LaPb₃ (Pm3̄m) by SCAN => E_form -0.65 eV atom⁻¹; vs experimental value: formation enthalpy = -206 kJ/mol, or -0.533 eV/atom (AuCu3 type, 298 K, calorimetry)